DFT results

AlCl3 adsorption on the pristine 2×1 diamond(100) surface with symmetric dimers, 0.99 intact molecules per nm² by r2SCAN+rVV10 (remark: a lower magnetic state wasn't used; partly dissociated, with a bond stretched by over 18%) → length of the shortest adsorbate-to-surface Al-C bond 1.98 angstrom, length of the shortest adsorbate-to-surface Cl-C bond 1.84 angstrom, largest change in d(Al–Cl) from the free to the adsorbed molecule 0.489 angstrom